DFT results

Crystal  Space group  System  Functional  Volume [Å³ per atom]
ordered InAs0.75P0.25  P-43m, No. 215  -  MACE-MPA-0 (machine-learned potential)  28.9
Gd2SeCl4  C2/c  -  PBE+U  25.7
F8 Mn3 Zn1  P-42m, No. 111  +2.4% uniaxial strain along [001]  SevenNet-0 (machine-learned potential)  12.3
GeSc2Se2Te2  I-4m2  -  MACE-MPA-0 (machine-learned potential)  26.7
I6 Mg2 Pb1  R3m, No. 160  -  DFT (LDA)  34.3
Co1 Hf2 Ru3 Si4  C222, No. 21  -  DFT-PBEsol  14.7
Li2InSn  Fm-3m  -  DFT (LDA)  18.3
ordered Mg0.5Zn0.5Al2O4  F-43m, No. 216  -3% uniaxial strain along [001]  rigid-ion Morse (force field)  9.3